First-principles data

At the PBEsol on r²SCAN+rVV10 geometries level, a Pca2_1 Hf$_{0.5}$Zr$_{0.5}$O$_2$ (011) slab in vacuum (16 cation layers) (c-axis polarization, alternating hafnium and zirconium planes, uncovered surfaces) (remark: not checked against measurements; unsure, as the film's gap is nearly or fully closed in r2SCAN+rVV10; it may have no barrier to the lower form; only metastable) shows a vacuum level on the side the polarization points toward minus that on the opposite side of -3.96 eV.